DFT results

CuAl2 (space group #140), Rh solute, rich limits set by the pure elements or spontaneous vacancies, ignoring other compounds / RPBE on r2SCAN geometries (remark: the same calculation in r2SCAN missed its lab check; this route is in doubt) / Q (V_Al mechanism, equilibrium, Cu-rich, from the most stable site) 2.50 eV / activation energy for Al-vacancy-mediated diffusion at equilibrium under Al-rich conditions, referenced to the most stable site 3.41 eV
Al3Sc (space group #221), Ru solute, rich limits set by the pure elements or spontaneous vacancies, ignoring other compounds / optB86b-vdW on r2SCAN geometries (remark: the same calculation in r2SCAN missed its lab check) / activation energy for Al-vacancy-mediated diffusion at equilibrium under Al-rich conditions, referenced to the most stable site 3.41 eV / Q (V_Al mechanism, equilibrium, Sc-rich, from the most stable site) 2.77 eV
TiAl3 (space group #139), Ru solute, rich limits set by the pure elements or spontaneous vacancies, ignoring other compounds / PBEsol on r2SCAN geometries (remark: the same calculation in r2SCAN missed its lab check; this route is in doubt) / Q (V_Al mechanism, equilibrium, Ti-rich, from the most stable site) 2.71 eV / activation energy for Al-vacancy-mediated diffusion at equilibrium under Al-rich conditions, referenced to the most stable site 5.12 eV
NiAl (space group #221), Rh solute, rich limits set by the pure elements or spontaneous vacancies, ignoring other compounds / RPBE on r2SCAN geometries (remark: the same calculation in r2SCAN missed its lab check; this route is in doubt) / Q (V_Al mechanism, equilibrium, Ni-rich, from the most stable site) 2.95 eV / activation energy for Al-vacancy-mediated diffusion at equilibrium under Al-rich conditions, referenced to the most stable site 6.07 eV
RuAl (space group #221), Pt solute, rich limits set by the pure elements or spontaneous vacancies, ignoring other compounds / RPBE on r2SCAN geometries (remark: the same calculation in r2SCAN missed its lab check; this route is in doubt) / Q (V_Al mechanism, equilibrium, Ru-rich, from the most stable site) 6.71 eV / activation energy for Al-vacancy-mediated diffusion at equilibrium under Al-rich conditions, referenced to the most stable site 10.51 eV